Simulation summary

[SevenNet-l3i5 (machine-learned potential)] ordered Sn₀.₇₅Si₀.₂₅ [Pmma] (remark: without LO-TO splitting): highest phonon wavenumber at q = 0 (without LO–TO splitting) = 286 cm-1
[r²SCAN] Sr3CaO4 [Pm-3m], +1% uniaxial strain along [001], other dimensions held: computed lowest direct bandgap = 3.767 eV
[PBEsol] MgTeO4 [I-4]: elastic stiffness constant C33 = 12.64 GPa, elastic stiffness constant C44 = 4.38 GPa, ν (Hill average) = 0.271
[PBEsol] ordered Ta₀.₅Nb₀.₅Co₅ [C2/m]: E_form = -0.1 eV atom⁻¹
[SevenNet-l3i5 (machine-learned potential)] VSn [I4/mmm]: mean atomic volume = 19 Å³ per atom
[MN15] Al₂Sn₄O₁₁ [P1̄]: computed lowest direct bandgap = 5.405 eV
[TM] SrSc2HfO6 [R-3]: mean atomic volume = 15 Å³ per atom
[r2SCAN+SOC] PdCuAsO [P4/nmm]: mean atomic volume = 16 Å³ per atom
[BLYP] MgPt₂Ga [P4/mmm]: density of states within about 0.2 eV of the Fermi energy = 0.215 states/eV per atom, average Fermi velocity = 10.95 10⁵ m/s
[PBEsol+U+SOC] NiSiO3 [R-3], -2.25% uniaxial strain along [0001]: total magnetic moment per atom = 0.4 μB per atom
[rev-vdW-DF2] Hf3TeSe5 [P31m] (remark: doubtful: the gap is so narrow that the bands may be inverted): electron band mass = 0.41 m0
[HSE06] In₂AlNAs₂ [P3m1], constrained to the In₂AlNSb₂ lattice: wavenumber of the lowest-lying optical phonon at the Brillouin zone centre (negative if imaginary) = 48.39 cm-1
[PBEsol] HgBe₇S₅Se₃ [P3m1]: E_form = -0.8 eV atom⁻¹
[RPA@r2SCAN] K₃HCl₂ [P3̄m1]: E_form = -1.6 eV atom⁻¹
[PBEsol] Y₄Te₃Se₃S [C2]: electron band mass = 0.42 m0
[r2SCAN+D3(BJ)-ATM] LaRh₂B₂N [I4/mmm]: mean atomic volume = 12 Å³ per atom
[r²SCAN] AgHgSbO₄ [I4̄]: computed bandgap = 0.0 eV
[HSE06] TaNb₅S₆ [P3̄1m]: E_form = -1.0 eV atom⁻¹
[TM] Ag₂CdSnTe₄ [I4̄2m] (remark: doubtful: the gap is so narrow that the bands may be crossed or inverted): computed bandgap = 0.1 eV
[PBEsol] Ga₂STe₂ [Cc]: computed bandgap = 1.3 eV
[DD-r2SCANH] Mg2NF [R-3m]: computed lowest direct bandgap = 2.994 eV
[rVV10] WVS₃Te [P3m1]: elastic stiffness constant C13 = 12.09 GPa, elastic stiffness constant C33 = 56.86 GPa, elastic stiffness constant C44 = 10.13 GPa, maximum local spin moment = 0.669 μ_B, ν (Hill average) = 0.269
[rev-vdW-DF2] Sr₂AuGe [Amm2]: density of states within about 0.2 eV of the Fermi energy = 0.764 states/eV per atom, average Fermi velocity = 3.218 10⁵ m/s
[LDA] Nb₃Ti₃Ge₂Si [P6̄2m]: computed bandgap = 0.0 eV